DFT results

Formula  Space group  Method  Hole DOS mass m_dh [m0]  Effective DOS N_v (T = 300 K) [cm⁻³]  Valence-band separation E_v1 − E_v2 [eV]
monoclinic Nb₄P₂S₂₁  C2  r2SCAN+rVV10  4.9  2.8e+20  0.01
monoclinic Zr₂TiS₆  C2/m  r2SCAN+rVV10  2.8  1.2e+20  0.04